First-principles data

PBEsol (partly with r2SCAN force constants) + T-matrix and Boltzmann transport gives Zr on Al's site in zinc-blende AlP (F-43m) (charge +1, no free-carrier scattering, 1e20 defects/cm³) (remark: the same calculation in r2SCAN missed its lab check on dopants that give free carriers; the defect's scattering is probably a little low; from a small supercell, whose images affect the defect strongly) a phonon thermal conductivity at 300 K with defect-induced force-constant changes but no mass difference of 45.8 W/mK. ωB97M-V//PBE0-D3(BJ) gives gaseous Ru(hfac)3 (hfac: hexafluoroacetylacetonato) a spin multiplicity of the lowest-energy spin state of 2. ωB97M-V//ωB97X-D3(BJ) gives gaseous Ru(OMe)3 (name: trimethoxoruthenium) a weight of Ru-centered 4d orbitals in the vertical-ionization hole orbital of 84 %, a weight of O-centered 2p orbitals in the vertical-ionization hole orbital of 11 % and an rms radius of the orbital vacated by ionization without geometry relaxation of 1.2 Å. transition-state theory on optB88-vdW//r2SCAN+rVV10 gives the reaction C6H13S* + H2O → HexSH + OH* at a full inhibitor layer of hexanethiol (bound by HexSH + OH* → C6H13S* + H2O; 4.2 per nm²) on amorphous HfO$_{2}$ with 6.7 OH per 100 Å² of surface (1.19 nm² periodic slab, gas held at 10 Pa) (remark: r2SCAN+rVV10 missed its lab check on layers' densities and losses; one patch of a glass that a learned potential made) an Arrhenius activation energy of the reaction from the adsorbed state at 250 °C of 0.85 eV, a log10[k(250 °C)/s⁻¹] for the adsorbed precursor state reacting of 4.8, a log10 of the reverse rate constant in s⁻¹ at 250 °C of 12.9 and a log10 γ (γ = reaction probability per collision) at 250 °C of -5.9. PBEsol on r2SCAN geometries gives the coherent twin boundary on (111) in cubic Si (Fd$\bar{3}$m) (n = 10×10²⁰ cm⁻³) (remark: not checked against measurements) a fault energy per unit area of 19.8 mJ/m². r2SCAN with a full core hole gives an O atom (of a hydroxyl; neighbours Ga at 1.92 Å (which has 4 O), In at 2.15 Å (5 O); H at 0.973 Å; 0.97 Å from the defect) at interstitial H (charge +1; as a hydroxyl; nearest metals Ga at 2.6 Å, In at 2.8 Å, Ga at 2.9 Å, Zn at 3.0 Å and Zn at 3.4 Å) in a-InGaZnO$_{4}$ (low density, 4.75 g/cc) (spectral broadening 1 eV, measured ZnO peak used as the energy calibration standard) (remark: not checked against measurements; a learned potential made the glass) an absolute height of the 1st of 2 peaks in the oxygen K-edge absorption spectrum of 1.62 Mb and a cross section at the 2nd of 2 maxima in the O K-edge NEXAFS of 0.46 Mb. RPBE//rev-vdW-DF2 gives adsorbed Al(CH$_{3}$CH(CH$_{2}$)CH$_{3}$)2I on the Al–Sc-terminated (111) surface of Al$_{3}$Sc (remark: the same calculation in rev-vdW-DF2 missed its lab check; an adsorbate has partly split; some starts fell apart, so it may be short-lived) an E$_{ads}$ (negative if bound) of -0.34 eV and a formation energy relative to Al(s), CH$_{4}$(g), HI(g) and H$_{2}$(g) of 5.00 eV. r2SCAN+rVV10 gives wurtzite AlN with Zn on 8.33% of the cation sites and Ta on 4.17% of the cation sites (stress-free, one quasi-random Al42Zn4Ta2N48 cell, lowest unconstrained path found for polarization reversal in 48 formula units) a saddle-point volume per cation site of 21.69 Å³, a c/a ratio at the transition state of 1.618 and a theoretical energy gap (at the transition state) of 2.91 eV. harmonic transition-state theory on optB88-vdW//rev-vdW-DF2 gives the transfer of CH$_{3}$ from adsorbed Si(CH$_{3}$)$_{2}$(OC(CH$_{3}$)(CHC(CH$_{3}$)(O))) to the Co(0001) surface to leave adsorbed Si(CH$_{3}$)(OC(CH$_{3}$)(CHC(CH$_{3}$)(O))) (remark: the same calculation in rev-vdW-DF2 missed its lab check on barriers) a log10 k$_{f}$(200 °C) in s⁻¹ of 5.7, a log10 k$_{f}$(300 °C) in s⁻¹ of 6.9, a log10 k$_{f}$(400 °C) in s⁻¹ of 7.7 and a log₁₀(k_−1/s⁻¹), reverse step, per site with θ = 1 for each reacting adsorbate, T = 300 °C of 5.7. harmonic transition-state theory on RPBE//rev-vdW-DF2 gives *AlBrI$_{3}$ → *AlBrI$_{2}$ + *I on Al$_{3}$Ti(110) (Al-terminated) a log10 k$_{f}$(200 °C) in s⁻¹ of 5.0, a log10 k$_{f}$(300 °C) in s⁻¹ of 6.3, a log10 k$_{f}$(400 °C) in s⁻¹ of 7.3 and a log₁₀(k_−1/s⁻¹), reverse step, per site with θ = 1 for each reacting adsorbate, T = 300 °C of -1.0. rev-vdW-DF2 predicts that the surface reaction H$_{2}$O(ads) + Cl(ads) → HCl(ads) + OH(ads) on Al/Co-terminated CoAl(110) (remark: this method missed its lab check) has an activation energy relative to the separately adsorbed reactants of 1.02 eV. LDA on r2SCAN+rVV10 geometries gives a freestanding (100)-oriented ZrO$_{2}$ thin film 4 cation layers thick, cut from the ferroelectric orthorhombic Pca2_1 phase (bare slab, in-plane cell relaxed, areas taken before relaxation, polar axis [001]) (remark: not checked against measurements) a surface energy γ (mean of both faces) of 1.98 J/m2, a ΔE vs. bulk monoclinic (P21/c) of 836.1 meV per cation, an E$_{rel}$ of the parent crystal (reference: bulk monoclinic P21/c) of 40.1 meV per cation and an absolute difference in E$_{vac}$ between the top and bottom surfaces of 0.35 eV. r2SCAN+rVV10 predicts that one Mn atom on a free-standing octahedral (1T) PtSe$_{2}$ monolayer missing one Se atom from the upper face and a nearest Se atom from the lower face (relaxed adsorption geometry) has a Q$_{B}$(Mn) of 0.93 e, a Hirshfeld spin moment of Mn of 4.10 μ_B, a total spin magnetic moment of 3 μ_B and a nearest-neighbour Mn–Pt distance of 2.46 Å. r2SCAN+rVV10 predicts that a Ru atom (in O2Ru; bonded to 2 O, and to 2 Ru of the surface) of reacted RuO4 (split into O2Ru (on Ru) and 2 × O (on Ru)) on bare Ru(0001) surface (surface concentration Γ = 0.99 nm⁻²) (remark: other products may be lower) has a shortest Ru-O bond distance of 1.67 Å, a longest Ru–O bond length of 1.80 Å, a length of the Ru–Ru bond to the surface of 2.50 Å and a vertical distance above the highest heavy atom of the adsorbate-free surface of 2.2 Å. r2SCAN+rVV10 on r2SCAN geometries predicts that an extra La atom in hydrogenated amorphous silicon nitride (SiN:H) with 20% H (mean over cells' lowest sites) (remark: not checked against measurements; the glass is a bond-switching model; the guest binds to a flaw of the glass in some cells) has a trap level E$_{t}$ − E$_{v}$ (+3/+1) of 0.74 eV. RPBE predicts that tetragonal magnesium palladium phosphide (MgPd$_{5}$P) (P4/mmm) (remark: not checked against measurements) has an electron-phonon coupling strength λ of 0.174, a λ$_{tr}$ (∥ a) of 0.177, a transport electron-phonon coupling strength λ$_{tr}$ for current along c of 0.171 and an ω$_{ln}$ (log-averaged phonon frequency) of 15.3 meV. ωB97M-V//r2SCAN+rVV10 with a CCSD(T) cluster correction predicts that the etch step (*O)2SiF(OH) + HF(g) + H2O(g) → (*O)SiF2(OH) + *OH + H2O(g) (HF breaking the Si-O back bond, with H2O as the proton's relay) on amorphous SiO2 with 4.1 OH per nm² (at a site where one Si atom starts bonded to F at 1.59, O at 1.59, O at 1.61, O at 1.63 Å, 1.45 nm² cell) (remark: not checked against measurements; one patch of a glass that a learned potential made; one site of one small amorphous model; the reference surface relaxed to a lower form; the surface is metastable, as it has a lower form) has a total co-adsorption energy of the two molecules in the initial state, negative for binding of -1.12 eV, a reaction energy ΔE = E(separated products) − E(separated reactants) of -0.34 eV and a reaction energy before product desorption, relative to the separated reactants of -0.98 eV. ωB97X-D3(BJ) predicts that gaseous TaCl5(py)⁺ (doublet, cation of: pentachloro(pyridine)tantalum) has a maximum bond angle θ(Cl-Ta-N) of 172 degrees. RPBE on r2SCAN geometries predicts that dissolved Ni in cubic intermetallic RuAl (Pm$\bar{3}$m) (chemical potentials bounded by the elemental phases or spontaneous vacancy formation, competing compounds not considered) (remark: the same calculation in r2SCAN missed its lab check) has an equilibrium activation energy Q for diffusion via Ru vacancies in the Ru-rich limit, measured from its lowest-energy site of 3.70 eV and an equilibrium E$_{a}$ for Ru-vacancy-assisted diffusion from the ground-state site, Al-rich of 2.43 eV. r²SCAN predicts that V_O near an interface of HfO$_{2}$/SiO$_{2}$/Si(110) (0.9 Å from interface 2 (first SiO$_{2}$/HfO$_{2}$ interface), on the a-HfO$_{2}$ side, 3 Hf in the site's coordination shell) (remark: one site in one model; a lower structure may be missing; the same calculation in HSE06 missed its lab check) has an energy of the +2/0 charge transition level above the valence-band maximum of silicon of 0.47 eV. B3LYP-D4/C-PCM gives the fourth transition state in the aqueous cleavage of the Si-N bond of Si(NHSiH3)3-NH2 (a cluster model of silicon nitride) by water (helped by H2SO4) (3 further explicit waters, etchant at 1 mol/L, its parts already together, associative path; at this point: Si-N breaks) a Si–N distance to the leaving group of 2.659 Å and an unsigned wavenumber of the imaginary mode of 108 cm-1. r²SCAN predicts that Sn_In-H complex near the a-HfO$_{2}$/a-In$_{3}$GaZn$_{2}$O$_{8}$ interface (3.1 Å from interface 1 on the amorphous In$_{3}$GaZn$_{2}$O$_{8}$ side) (remark: one site in one model; not checked against measurements) has a reaction energy for defect passivation using H$_{2}$ molecules as source or sink of atoms, Fermi level at the middle of the amorphous In$_{3}$GaZn$_{2}$O$_{8}$ band gap (exothermic negative) of -1.01 eV. r2SCAN+rVV10 gives the reaction Ru(PhEt)(Et-chd) → Ru(PhEt)* + Et-chd (Ru(PhEt)(Et-chd) = (1-ethyl-1,4-cyclohexadiene)(ethylbenzene)ruthenium) on β-Si$_{3}$N$_{4}$(0001) with 6.0 OH/nm² and 6.0 NH/nm² (supercell area of 1.50 nm²) (remark: this method missed its lab check on barriers; a lower path may exist; from a constrained structure, not a true saddle; the slab has a lower form) an activation barrier relative to the adsorbed state of 2.91 eV and a TS energy relative to separated reactants of 2.01 eV. harmonic transition-state theory on rev-vdW-DF2 gives MoOCl$_{4}$* + SiCl$_{3}$* → MoOCl$_{3}$* + SiCl$_{4}$* on Mo$_{3}$Si(110) (Si termination) (remark: this method missed its lab check on barriers) a 200 °C forward rate constant per site at unit coverages, log10(k/s⁻¹) of 4.8, a 300 °C forward rate constant per site at unit coverages, log10(k/s⁻¹) of 6.2, a 400 °C forward rate constant per site at unit coverages, log10(k/s⁻¹) of 7.1 and a log₁₀(k_−1/s⁻¹), reverse step, per site with θ = 1 for each reacting adsorbate, T = 300 °C of 12.5. r²SCAN gives an In atom (with a share of the trapped electrons; neighbours O at 2.17, 2.19, 2.22 and 2.29 Å; nearest metal In at 2.97 Å; 3.59 Å from the defect) at interstitial H (charge -1; as a hydroxyl; nearest metals In at 2.4 Å, In at 2.6 Å, In at 2.7 Å, In at 2.8 Å and Ga at 3.1 Å) in amorphous In-Ga oxide (In:Ga = 2:1) (remark: a learned potential made the glass; metals trap two of the electrons, and in HSE06 such forms are almost never as stable as charge +1) an increase in s-electron count within the atomic sphere relative to the same atom without the defect of 0.13. RPBE ΔSCF on r2SCAN+rVV10 geometries gives a C atom (in C3H7Cl2Si; bonded to 2 H and 2 C) of reacted Si(nPr)Cl3 (split into C3H7Cl2Si (on O) and Cl (on Mo)) on p(2×1)-O/Mo(110) (0.5 ML, threefold hollow) (surface concentration Γ = 0.89 nm⁻²) (remark: its lab check passed, but had no case like this; other products may be lower) a C 1s binding energy (referenced to the Fermi level, calibrated to one measured line) of 284.68 eV. BEEF-vdW on rescaled rev-vdW-DF2 geometries predicts that migration of the F atom deeper into C54-type TiSi$_{2}$ at its Si-terminated (111) surface (axes a < b < c, the most weakly bound atom of an adsorbed layer of 4.4 F atoms/nm² (3 per cell), with the others left on the surface, from its most stable site on the surface to that up to 2.15 Å deep) (remark: not checked against measurements; the clean surface is partly reconstructed; metastable, as a structure with another adatom moved lies lower; a lower route may have been missed; the saddle leads to a state with another adatom moved) has an overall activation energy (no ZPE) of 3.08 eV. r²SCAN gives Y on Al's site next to interstitial H in α-Al2O3 (R-3c) (charge +1, C1 symmetry, local vibrational mode: the 2nd highest of 3, a bend or wag of H across its bond to O) a harmonic wavenumber of 1244 cm-1 and a harmonic wavenumber with deuterium substituted for the hydrogen atom of the defect of 920 cm-1. r²SCAN gives amorphous NbN with one Nb atom replaced by Cu (mean value over the sites sampled) (remark: not checked against measurements; a learned potential made the glass; some hops differ from the host atom's; only 2 sites gave a value; sites were chosen for an easy hop of the host's atom) a dopant–vacancy pair binding energy, adjacent Nb vacancy, positive if attractive of 0.13 eV. ωB97M-V/SMD//B3LYP-D4 predicts that the intermediate in the aqueous cleavage of the Si-Si bond of Si(OH)F-Si on an edge of a ten-atom cage cut from silicon and capped with H, as on a (100) face (a cluster model of silicon) by water (3 further explicit waters, in pure water, direct path with no adduct; at this point: with the bond broken and a new group on the center) has an IAO partial charge of the central Si of 1.62 e and a charge of the departing Si atom in the intrinsic atomic orbital basis of -0.37 e. scalar-relativistic Hartree-Fock gives a single gas-phase pair of neutral O and Nb atoms (lowest-lying state found, central collision (b = 0), energy in the centre-of-mass frame) (remark: not checked against measurements) a r$_{min}$(E = 1 eV) of 1.341 Å, a r$_{min}$(E = 3 eV) of 1.301 Å, a r$_{min}$(E = 10 eV) of 1.191 Å, a r$_{min}$(E = 30 eV) of 1.035 Å, a r$_{min}$(E = 100 eV) of 0.834 Å and a r$_{min}$(E = 300 eV) of 0.646 Å. HSE06 on r2SCAN+rVV10 geometries gives an α-PbO$_{2}$-type TiO$_{2}$ supercell of 8 formula units with 4 Ti replaced by In and another 4 by Sb (lowest-energy config. found, stress = 0, SG P2/c) (remark: not checked against measurements; the α-PbO2-type cell's phonons weren't tested) a theoretical energy gap of 3.02 eV.